DFT results

When a 5-atom Zn cluster on θ-TaN(0001), with a full layer of NH in the places of the next N (lowest form found, unreacted with the surface) is calculated with DFT-PBEsol (remark: the same calculation in r2SCAN+rVV10 missed its lab check; includes a change of depth between the clusters; a larger cell may hold a lower, longer shape; an idealized termination), the dissociation energy into adsorbed 3-atom and 2-atom clusters is 1.46 eV.